Simulation summary

Calculations on monoclinic Sn2Zn2GeO8 (C2, No. 5) with HSE06 hybrid DFT (remark: doubtful: it includes the strain energy of another functional's geometry) yield an energy relative to the composition-weighted average of Zn2Ge3O8 and Zn2Sn3O8 in their C2/m forms of 17.37 meV atom⁻¹.
Calculations on Zn2SnGe2O8 (C2/m) with r2SCAN meta-GGA (remark: doubtful: the cell and its end members may not have kept one structure) yield an energy relative to the composition-weighted average of Zn2Ge3O8 and Zn2Sn3O8 in their C2/m forms of 29.21 meV atom⁻¹.